First-principles data

At the LAK on r2SCAN geometries level, an O atom (bonded to 2 In and 1 Zn; to 3 In and 1 Zn without the defect; 2.80 Å from the defect) at an O vacancy holding two H (charge 0; as two H on metals; the missing O was bonded to 1 In, 1 Ga and 1 Zn; nearest metals Zn at 1.9 Å, Ga at 1.9 Å, In at 2.3 Å, Zn at 3.4 Å and Zn at 3.5 Å) in non-crystalline In–Ga–Zn oxide with [In]:[Ga]:[Zn] = 5:1:6 (remark: such values missed their lab check; a learned potential made the glass) shows a quadrupole coupling C_Q of ¹⁷O of 3.42 MHz.
According to r²SCAN, an O atom (bonded to 1 Ga and 3 Zn; 3.93 Å from the defect) at interstitial H (charge +1; as a hydroxyl; nearest metals Ga at 2.3 Å, Ga at 2.6 Å, In at 2.8 Å, In at 3.1 Å and In at 3.1 Å) in amorphous InGaZnO4 cooled from the melt at 3 K/ps (remark: such values missed their lab check; a learned potential made the glass) has a quadrupole coupling C_Q of ¹⁷O of -3.29 MHz and a field-gradient asymmetry η of 0.27.
According to HSE06 on r2SCAN geometries, an O atom (bonded to 4 In; 2.63 Å from the defect) at an O vacancy holding one H (charge +1; as H on metal; the missing O was bonded to 3 In; nearest metals In at 2.1 Å, In at 2.1 Å, In at 2.1 Å, Ga at 3.5 Å and In at 3.8 Å) in non-crystalline In–Ga–Zn oxide with [In]:[Ga]:[Zn] = 3:1:1 (remark: such values missed their lab check; a learned potential made the glass) has a quadrupole coupling C_Q of ¹⁷O of -3.42 MHz.
According to HSE06 on r2SCAN geometries, an O atom (bonded to 1 In and 3 Zn; 2.75 Å from the defect) at an O vacancy holding one H (charge -1; as H on metal; the missing O was bonded to 1 In and 3 Zn; nearest metals Zn at 1.8 Å, Zn at 2.2 Å, In at 2.3 Å, Zn at 2.5 Å and Zn at 3.1 Å) in amorphous In-Zn oxide (In:Zn = 1:5) (remark: such values missed their lab check; a learned potential made the glass; it may ionize in a larger cell; metals trap two of the electrons, and in HSE06 such forms are almost never as stable as charge +1) has a quadrupole coupling C_Q of ¹⁷O of 3.89 MHz.
At the r²SCAN level, an O atom (bonded to 3 Ga; 2.62 Å from the defect) at interstitial H (charge +1; as a hydroxyl; nearest metals Ga at 2.5 Å, Ga at 2.6 Å, Ga at 2.9 Å, Ga at 3.0 Å and Ga at 3.3 Å) in amorphous-phase Ga2O3 (remark: such values missed their lab check; a learned potential made the glass) shows a quadrupole coupling C_Q of ¹⁷O of 5.45 MHz and a field-gradient asymmetry η of 0.17.
At the LAK on r2SCAN geometries level, an O atom (bonded to 1 In, 1 Ga and 2 Zn; to 1 Ga and 2 Zn without the defect; 3.29 Å from the defect) at an O vacancy (charge 0; the missing O was bonded to 1 In, 1 Ga and 1 Zn; nearest metals Ga at 1.4 Å, Zn at 1.5 Å, In at 2.8 Å, Ga at 3.3 Å and Zn at 3.5 Å) in non-crystalline In–Ga–Zn oxide with [In]:[Ga]:[Zn] = 1:1:4 (remark: such values missed their lab check; a learned potential made the glass) shows a quadrupole coupling C_Q of ¹⁷O of -3.00 MHz.
According to HSE06 on r2SCAN geometries, an O atom (bonded to 1 In and 2 Ga at 1.84 to 2.21 Å) in non-crystalline In–Ga–Zn oxide with [In]:[Ga]:[Zn] = 4:2:3 (quenched structure 1, no defects) (remark: such values missed their lab check; a learned potential made the glass) has a quadrupole coupling C_Q of ¹⁷O of -4.88 MHz.
At the LAK on r2SCAN geometries level, an O atom (bonded to 3 In and 1 Zn; 2.64 Å from the defect) at an O vacancy holding two H (charge +2; as one H on metal and a hydroxyl; the missing O was bonded to 3 In and 1 Ga; nearest metals Ga at 1.8 Å, In at 2.3 Å, In at 2.3 Å, In at 2.3 Å and In at 3.5 Å) in non-crystalline In–Ga–Zn oxide with [In]:[Ga]:[Zn] = 5:1:3 (remark: such values missed their lab check; a learned potential made the glass) shows a quadrupole coupling C_Q of ¹⁷O of 4.12 MHz.